Compound  Symmetry  Functional  Wavenumber of the lowest-lying optical phonon at the Brillouin zone centre (negative if imaginary) [cm⁻¹]
ErSBr  Pmmn  rVV10  31.54
W₂Mn₃Co  R3̄m  SevenNet-0 (machine-learned potential)  65.95
Zr₄PdPtNi₂Si₄  Pm  MACE-MPA-0 (machine-learned potential)  81.27
C₆ClI₂N₃O₆  C2  SevenNet-0+D3(BJ) (machine-learned potential)  16.44